{"formula": "amorphous SiO₂ with 4.1×10¹⁴ OH/cm²", "case": "reaction O-[C3H9Si]* + MoO2Br2 → O-MoOBr2(O[C3H9Si])* at a full inhibitor layer of (dimethylamino)trimethylsilane (bound by SiMe3(NMe2) + H* → SiC3H9* + C2H7N; 2.8 per nm²), 10 Pa gas pressure, 1.45 nm² cell", "xc": "transition-state theory on rev-vdW-DF2//r2SCAN+rVV10", "remark": "not checked against measurements; one patch of a glass that a learned potential made; the product can fall back, so it assumes a further step that takes 1 s; the slab has a lower form; with estimated vibrations", "log10 of the net turnover frequency in s⁻¹ at 250 °C, neglecting competing reactions": -14.3, "log10 of the net turnover frequency in s⁻¹ at 400 °C, neglecting competing reactions": -13.7, "log10 of the net turnover frequency in s⁻¹ at 550 °C, neglecting competing reactions": -13.8}